compound, symmetry, system, method, mean nearest-neighbour distance [Å], slab thickness between the outermost nuclei [Å], shortest interatomic distance [Å]
BaSrPd2P2, P-3m1, "(11-20) face, film thickness 4.1 Å", r²SCAN, 2.504, 3.361, 2.252